Calculated properties

Crystal, System, Functional, ²⁷Al nuclear quadrupole coupling constant (NQCC) [MHz], net spin within the atom's Voronoi cell [electrons]
AlN, "scandium-for-aluminum substitution neighboring an oxygen-for-nitrogen substitution (Sc(Al)–O(N)), charge 0, spin 1/2, about C1 symmetry, nucleus: Al with 3 N at 1.89 to 1.92 Å and 1 O at 1.96 Å, 2.94 Å from the atom with the most spin", r2SCAN on HSE06 geometries, 8.98, 0.188
alpha-Al2O3, "aluminum monovacancy neighboring a gallium-for-aluminum substitution (V(Al)–Ga(Al)), charge -2, spin 1/2, about C1 symmetry, nucleus: Al with 6 O at 1.90 to 1.94 Å, part of the defect, 3.79 Å from the atom with the most spin", r2SCAN on HSE06 geometries, 3.70, 0.000